Computed values

V3NbO10 in Pm, No. 6 by MS1 (remark: doubtful: it includes the strain energy of another functional's geometry) -> energy of mixing from V2O5 and Nb2O5 in the P21/m structure 13.77 meV/atom
PdBaS2 in Cmcm, No. 63 by PET-OMat-S+D3(BJ) (machine-learned potential) -> formation energy -1.31 eV per atom
NbPdCu4 in F-43m, neutral Pd vacancy, 24-atom cell by r2SCAN meta-GGA -> density of states within about 0.4 eV of the Fermi level 0.564 states/eV per atom
CaZrIr2 in P4/mmm, (110) surface, 4.5 Å film by DFT-LDA -> work function 3.36 eV
L12 Ru3Nb, In incorporated on the Nb sublattice, site fraction 1/8 by HSE06 hybrid DFT (remark: doubtful) -> substitution energy 2.37 eV
ordered W0.5Mo0.5S1.5Se0.5 in Pmn21, No. 31, freestanding sheet, thickness of 3 layers by vdW-DF3-opt1 (remark: doubtful) -> electron affinity 5.01 eV
Ni4MgO8 in R-3m, No. 166, N incorporated on the O sublattice (3-fold site), site fraction 1/16 by DFT (PBEsol) (remark: not the ground state) -> net spin moment of the cell 2.999 μB, largest spin moment on one atom 1.421 μB
ScCrO3 in Pnma, (001) surface, 7.5 Å film by HSE06 hybrid DFT (remark: not the ground state) -> mean distance to the nearest neighbour 1.958 Å, distance between the film's outermost nuclei 6.630 Å, shortest distance between two atoms 1.908 Å
GaIn2Mg in I-4m2, No. 119 by optB88-vdW -> density of states within about 0.2 eV of the Fermi level 0.378 states/eV per atom, mean Fermi velocity 12.58 10⁵ m/s
4M-yttrium selenide fluoride, I incorporated on the Se sublattice (site 4 of 4), site fraction 1/16 by HSE06 hybrid DFT -> calculated widest gap near the Fermi level 2.965 eV, calculated gap between filled and empty levels 0.000 eV
L12 AgPt3, Fe incorporated on the Ag sublattice, site fraction 1/8 by HSE06 hybrid DFT (remark: doubtful) -> substitution energy -1.77 eV
Rh3Pt4Pd in C2/m, Ru substituting for Rh (next to 8 Pt and 4 Rh), 1 in 12 by r2SCAN meta-GGA -> substitution energy 0.02 eV
AgIrBa2N in P4/mmm, No. 123, neutral Ir vacancy defect, 30-atom supercell, referenced to the pure elements by PET-OMAD-S (machine-learned potential) -> formation energy 2.20 eV
Bi2PtSe (11-20) surface in R-3m, No. 166, t_film = 7.9 Å by r2SCAN meta-GGA -> density of states within about 0.2 eV of the Fermi level 0.528 states/eV per atom
Cr7V in I4/mmm, No. 139 by r2SCAN+rVV10 (remark: doubtful: the reference from which the result counts may be unsound) -> formation energy 0.17 eV per atom
Fe4Pt4Ni in I4/mmm, (100) surface, 16.1 Å film by HSE06 hybrid DFT (remark: doubtful: it includes the strain energy of another functional's geometry) -> surface energy 2.08 J/m²